Simulation summary

1. alpha-MnSe (Fm-3m): HSE06+D3 computed band gap 2.29 eV [measured: band gap = 2.5 eV (NaCl type)]
2. ZnGa₂P₄ (C2/c, No. 15): r2SCAN formation energy per atom -0.42 eV per atom
3. LiTlSe (P4/nmm, No. 129): HSE06 cell volume per atom 25.1 Å^3/atom
4. SrTe2Br (Cmcm): r2SCAN formation energy per atom -1.36 eV per atom